ordered Ga0.875Al0.125P (P3m1, trigonal)
functional: DFT-PBEsol
remark: doubtful
mean electron mass: 0.34 m_e

Li6NAs (P-6m2)
functional: RPBE
mean electron mass: 0.43 m_e

monoclinic ZrO2, -1.5% uniaxial strain along [010]
functional: DFT (r2SCAN)
mean electron mass: 2.47 m_e

AlB2N3 (Cmc2_1, orthorhombic), at 16 GPa
functional: DFT (r2SCAN)
mean electron mass: 0.83 m_e